First-principles data

Formula  Symmetry  Case  Method  Remark  Axial part b of the ¹⁸⁹Os hyperfine interaction (A∥ = a$_{iso}$ + 2b) [MHz]
antiferrodistortive strontium titanium oxide  -  Ti-site Os (Os$_{\mathrm{Ti}}$), charge +2, spin 1, about C1 symmetry, nucleus: Os with 6 O at 1.87 to 1.96 Å, part of the defect and with the most spin  r2SCAN on HSE06 geometries  transition-metal guests' couplings missed their lab check; some of the distortion may be the host's own; the orbital term is left out, and may be large; the isotropic part lacks core polarization; in a test radical the isotropic part was over 25% off the all-electron value  33.3
beta-silicon nitride  -  Si-site Os (Os$_{\mathrm{Si}}$), charge +1, spin 1/2, about Cs symmetry, nucleus: Os with 4 N at 1.84 to 1.96 Å, part of the defect and with the most spin  DFT-HSE06  transition-metal guests' couplings missed their lab check; the orbital term is left out, and may be large; the isotropic part lacks core polarization; in a test radical the isotropic part was over 25% off the all-electron value  -73.3
monoclinic HfO2  P21/c  Os on Hf's site, charge -3, spin 1/2, about C1 symmetry, nucleus: Os with 4 O at 1.97 to 2.09 Å and 1 Hf at 2.62 Å, part of the defect and with the most spin  DFT-HSE06  transition-metal guests' couplings missed their lab check; this charge is never the stable one; the orbital term is left out, and may be large; the isotropic part lacks core polarization; in a test radical the isotropic part was over 25% off the all-electron value  -74.6
magnesia (MgO)  Fm$\bar{3}$m  Mg-site Os (Os$_{\mathrm{Mg}}$), charge -1, spin 1/2, about D4h symmetry, nucleus: Os with 6 O at 2.19 to 2.43 Å, part of the defect and with the most spin  DFT-HSE06  transition-metal guests' couplings missed their lab check; the orbital term is left out, and may be large; the isotropic part lacks core polarization; in a test radical the isotropic part was over 25% off the all-electron value  44.7